1. GaIn<sub>3</sub>Sb<sub>4</sub> (Cm): HSEsol theoretical electronic band gap 0.00 eV
2. Ca2AgSn (Amm2), +2.4% biaxial strain in the (100) plane: PBEsol (remark: doubtful: the k-mesh, or the interpolation on it, may be too coarse) DOS within ~0.2 eV of E<sub>F</sub> 0.577 states/eV per atom, average Fermi velocity 4.148 10⁵ m/s